Calculated properties

Compound & Symmetry & System & measured & Method & Result \\
\hline
Cu4FeGa3Rh2O11 & P3m1 & - & - & r2SCAN+U & E(lowest non-FM order) − E(FM) -8 meV per magnetic atom \\
Hf12O32Sr4TaTl & P-1, triclinic & - & - & HSE06 & calculated Eg (with SOC) 5.20 eV; density 8.95 g/cm³; decomposition energy ΔEd (compound minus competing phases) 21 meV atom⁻¹ \\
AlGaO3 & R3c, rhombohedral & - & - & DD-r2SCANH with spin-orbit coupling & Eg^dir − Eg (DD-r2SCANH) 0.08 eV \\
InO4Sb & P2_1/c, monoclinic & without spin polarization & - & r2SCAN & calculated electronic band gap 1.9 eV \\
Cd4S5Zn & R3m, rhombohedral & - & - & GW (G0W0 from HSE06) & calculated electronic band gap 2.7 eV \\
Hg2Te5Zn3 & C2, monoclinic & - & - & r2SCAN & magnetization M 0.0 μB/atom \\
BiGeS4 & P1, triclinic & without spin polarization & - & r2SCAN+rVV10 & volume 26 Å³ per atom \\
AlO4P & I-4, tetragonal & - & AlO4P (phase not stated): formation enthalpy = -1733.8 kJ/mol (single crystal, 298 K) & SCAN & formation energy -2.9 eV per atom \\
LaRuSiO5 & Pbam & - & - & r2SCAN+rVV10 & magnetization M 0.0 μB/atom \\
Ba3Ca4O24Re8Sr & P1, triclinic & - & - & HSE06 & formation energy -2.1 eV per atom \\
P4Pt3 & P1, triclinic & - & - & r2SCAN+rVV10 & volume 16 Å³ per atom \\
BeCN2 & R-3m & - & - & r2SCAN & volume 13 Å³ per atom \\